Computed values

With GGA-PBEsol, we obtain for LaAuSb [P3m1] a Θ_D (elastic) of 232.6 K.

With GGA-PBEsol, we obtain for MgCu2SiS4 [I-42m] a Θ_D (elastic) of 372.6 K.

Calculations on Li2BiAsO6 [C2] with SevenNet-0 (machine-learned potential) yield a Θ_D (elastic) of 336.6 K.

Calculations on Ga2In3As3Sb2 [Imm2] with PET-MAD-S 1.6 (machine-learned potential) yield a Θ_D (elastic) of 239.9 K.

Calculations on AgMg2GaTe4 [I-42m] with GGA-PBEsol yield a Θ_D (elastic) of 178.5 K.

With GGA-PBEsol, we obtain for IrB2 [Pmmn] a Θ_D (elastic) of 458.8 K.

Calculations on K2TiF4Cl2 [C2/m] with PBE0 yield a Θ_D (elastic) of 229.5 K.

Calculations on W2IrCo [I4/mmm] with GGA-PBEsol yield a Θ_D (elastic) of 412.0 K.

Calculations on Ta2ZrMoP4 [Pmm2] with GGA-PBEsol yield a Θ_D (elastic) of 480.6 K.

Calculations on RbScTe2 [P63/mmc] with LDA yield a Θ_D (elastic) of 213.4 K.

Calculations on KMg4Sb3 [R-3m] with WC yield a Θ_D (elastic) of 249.8 K.

With GGA-PBEsol, we obtain for BaCaF4 [Cmc21] a Θ_D (elastic) of 279.3 K.

With EAM (force field), we obtain for Co3Pt6Ni2Pd [P-1] a Θ_D (elastic) of 283.5 K.

With MACE-MPA-0 (machine-learned potential), we obtain for SrPb4S5 [Immm] a Θ_D (elastic) of 218.5 K.

Calculations on TaWMo4 [Cmmm] with GGA-PBEsol yield a Θ_D (elastic) of 409.1 K.

Calculations on Sc3In2YN6 [P2/m] with r²SCAN yield a Θ_D (elastic) of 645.3 K.

Calculations on MgCu2Se2 [P-3m1] with GAM yield a Θ_D (elastic) of 267.1 K.

Calculations on RbMg4PAs2 [P4/mmm] with GGA-PBEsol yield a Θ_D (elastic) of 270.2 K.

With GGA-PBEsol, we obtain for CoNiCd2 [P4/mmm] a Θ_D (elastic) of 322.8 K.

With GGA-PBEsol, we obtain for ZrGa2Ge [I4/mmm] a Θ_D (elastic) of 337.5 K.

Calculations on Ru3Al5 [P2/m] with GGA-PBEsol yield a Θ_D (elastic) of 416.5 K.

Calculations on CsHHfF6 [P1] with HSE yield a Θ_D (elastic) of 114.0 K.

With GGA-PBEsol, we obtain for CaYCuSi [F-43m] a Θ_D (elastic) of 357.6 K.

With PET-MAD-S 1.6 (machine-learned potential), we obtain for ZnCdAt4 [I-4] (1 + 1 superlattice) a Θ_D (elastic) of 82.56 K.